Crystal & Space group & System & Theory & ¹¹⁵In nuclear quadrupole coupling constant [MHz] & Spin density integrated over the atom's Voronoi cell [electrons] \\
\hline
GaInO₄Zn & P2/m, #10 & vacancy-aluminum pair (V_{Ga}–Al_{Ga}), Ga and Zn ordered in rows, charge -2, spin 1/2, about Cs symmetry, nucleus: In with 6 O at 2.16 to 2.24 Å, 3.08 Å from the atom with the most spin & DD-PBE0 on HSE06 geometries & 197 & -0.002 \\